compound & symmetry & theory & energy difference ΔE with respect to the I-42m phase [meV atom⁻¹] \\
\hline
Cu2ZnTiS4 & No. 82 & DFT-PBEsol & -0.89 \\